Calculated properties

Task: estimate the MACE-MPA-0 (machine-learned potential) result for MnCuKS₂ [I4̄m2].
Answer: C44 4.26 GPa, Poisson's ratio (Hill) 0.326, polycrystalline longitudinal sound velocity 3.495 km s⁻¹, aggregate shear-wave velocity V_S 1.776 km s⁻¹ and θ_D from the mean sound velocity 212.5 K